DFT results

ωB97M(2)//PBE0-D3(BJ) predicts that the gas-phase reaction ZnF(OH) → Zn(OH) + F has a DH_298 (bond dissociation enthalpy) of 510.2 kJ mol⁻¹.
ωB97M-V//PBE0-D3(BJ) gives the gas-phase reaction Pd(CO)4 → Pd(CO)3 + CO (remark: not checked against measurements) a DH_298 (bond dissociation enthalpy) of 33.9 kJ mol⁻¹, a Gibbs free energy change of the reaction at 298 K and 1 bar of -10 kJ mol⁻¹, a Gibbs free energy change of the reaction at 500 K and 1 bar of -42 kJ mol⁻¹ and a Gibbs free energy change of the reaction at 700 K and 1 bar of -73 kJ mol⁻¹.
ωB97M-V//PBE0-D3(BJ) in PySCF predicts that the gas-phase reaction ZnMe2(PH3) → ZnMe2 + PH3 (remark: not checked against measurements; a ligand is only loosely held) has a DH_298 (bond dissociation enthalpy) of 7.7 kJ mol⁻¹.
ωB97M-V//PBE0-D3(BJ) gives the gas-phase reaction Y(vinyl)3 → Y(vinyl)2 + vinyl (remark: not checked against measurements) a DH_298 (bond dissociation enthalpy) of 352.4 kJ mol⁻¹, a Gibbs free energy change of the reaction at 298 K and 1 bar of 300 kJ mol⁻¹, a Gibbs free energy change of the reaction at 500 K and 1 bar of 263 kJ mol⁻¹ and a Gibbs free energy change of the reaction at 700 K and 1 bar of 227 kJ mol⁻¹.
r2SCAN-D4//PBE0-D3(BJ) gives the gas-phase reaction V(NtBu)(OH)3 → V(NtBu)(OH)2 + OH (remark: not checked against measurements) a DH_298 (bond dissociation enthalpy) of 416.6 kJ mol⁻¹.
r2SCAN-D4//PBE0-D3(BJ) predicts that the gas-phase reaction CuCl(SMe2) → CuCl + Me2S (remark: this method missed its lab check) has a DH_298 (bond dissociation enthalpy) of 197.9 kJ mol⁻¹.
r2SCAN-D4//PBE0-D3(BJ) predicts that the gas-phase reaction AlBr3(PH3) → AlBr3 + PH3 (remark: this method missed its lab check) has a DH_298 (bond dissociation enthalpy) of 78.2 kJ mol⁻¹.
ωB97M-V//PBE0-D3(BJ) gives the gas-phase reaction GeH(NMe2)3 → Ge(NMe2)3 + H a DH_298 (bond dissociation enthalpy) of 335.5 kJ mol⁻¹, a Gibbs free energy change of the reaction at 298 K and 1 bar of 301 kJ mol⁻¹, a Gibbs free energy change of the reaction at 500 K and 1 bar of 276 kJ mol⁻¹ and a Gibbs free energy change of the reaction at 700 K and 1 bar of 251 kJ mol⁻¹.
CCSD(T)//PBE0-D3(BJ) gives the gas-phase reaction TeHMe → TeH + Me (remark: spin-orbit coupling is treated only roughly) a DH_298 (bond dissociation enthalpy) of 219.4 kJ mol⁻¹.
ωB97M(2)//PBE0-D3(BJ) gives the gas-phase reaction Fe(CO)4(OH2) → Fe(CO)3(OH2) + CO (remark: this method missed its lab check; far from the other functionals; a ground state's spin is unsure) a DH_298 (bond dissociation enthalpy) of 194.4 kJ mol⁻¹.
ωB97M(2)//PBE0-D3(BJ) gives the gas-phase reaction Hf(iPr)(OMe)3 → Hf(OMe)3 + iPr (remark: not checked against measurements) a DH_298 (bond dissociation enthalpy) of 284.3 kJ mol⁻¹.
ωB97M(2)//PBE0-D3(BJ) predicts that the gas-phase reaction SnCl2(NH2Me) → SnCl2 + MeNH2 (remark: not checked against measurements) has a DH_298 (bond dissociation enthalpy) of 105.3 kJ mol⁻¹.
ωB97M(2)//PBE0-D3(BJ) gives the gas-phase reaction IrCp(C2Me2)(CO) → IrCp(CO) + butyne (C2Me2: 2-butyne, butyne: 2-butyne) (remark: not checked against measurements; a ground state's spin is unsure) a DH_298 (bond dissociation enthalpy) of 255.5 kJ mol⁻¹.
ωB97M-V//PBE0-D3(BJ) gives the gas-phase reaction SiCl3(NHEt) → SiCl3 + NHEt (remark: not checked against measurements) a DH_298 (bond dissociation enthalpy) of 439.3 kJ mol⁻¹, a Gibbs free energy change of the reaction at 298 K and 1 bar of 387 kJ mol⁻¹, a Gibbs free energy change of the reaction at 500 K and 1 bar of 349 kJ mol⁻¹ and a Gibbs free energy change of the reaction at 700 K and 1 bar of 312 kJ mol⁻¹.
CCSD(T)//PBE0-D3(BJ) predicts that the gas-phase reaction Ti(SiCl3)(NMe2)3 → Ti(NMe2)3 + SiCl3 (remark: not checked against measurements) has a DH_298 (bond dissociation enthalpy) of 306.4 kJ mol⁻¹.
PBE0-D3(BJ) gives the gas-phase reaction AlMe2(NEt2) → AlMe2 + NEt2 (remark: not checked against measurements) a DH_298 (bond dissociation enthalpy) of 369.5 kJ mol⁻¹ and a reaction entropy at a temperature of 298 K and a pressure of 1 bar of 185 J/(mol K).